As measured, unstrained GeSSe (β) has a density of 3.6 g/cm³ (after shock compression). When GeSSe in No. 156 (-2% [11-20] uniaxial strain) is calculated with PBE+D3(BJ), the lattice constant a is 3.506 Å, the c lattice constant is 11.81 Å, the ρ is 4.924 g cm⁻³, the mean nearest-neighbor separation is 2.479 Å, the minimum first-shell distance around S is 2.425 Å and the longest S bond length in the first coordination shell is 2.466 Å. When HfNbTi2Si4 in No. 47 (under 2.5 GPa) is calculated with PBEsol, the DOS near E_F (about ±0.2 eV) is 0.561 states/eV per atom. We ran MACE-MPA-0+D3(BJ) (machine-learned potential) on CdAl2SnO6 in No. 164 (under biaxial strain of +1.5% in the (0001) plane) and found that its average volume per atom is 11.6 Å³/atom. When CrPC in No. 166 is calculated with revTPSS (remark: doubtful: it includes the strain energy of another functional's geometry), the E_form is 0.42 eV/atom. We ran r²SCAN on RbNb2O5 in Cmmm (-0.75% biaxial strain in the (001) plane) and found that its longest Nb bond length in the first coordination shell is 2.137 Å and its out-of-plane strain normal to (001) is 0.151 %. When SnSiO4 in Pmn21 is calculated with PBEsol, the average volume per atom is 10.0 Å³/atom. When MnTe in P63/mmc (+1% biaxial strain in the (11-20) plane) is calculated with PBE (remark: doubtful), the DOS near E_F (about ±0.2 eV) is 0.305 states/eV per atom. In experiments on SnO2 (rutile, P42/mnm), the formation enthalpy is -138.8 kcal/mol. We ran LDA on anatase-type SnO2 in I41/amd and found that its E_form is -1.97 eV/atom. We ran PBE on MoPO5 in No. 85 and found that its largest local magnetic moment (spin contribution) is 0.817 μB. We ran PBE on MgCdO2 in P4/mmm and found that its calculated minimum direct band gap is 1.692 eV. When Pb2Hg3Te5 in No. 119 is calculated with optB86b-vdW, the calculated VBM–CBM gap is 0.44 eV. We ran LDA on a 2D sheet of SnPtS4 (uniaxially strained by +2% along a shortest lattice vector) and found that its calculated VBM–CBM gap is 1.18 eV.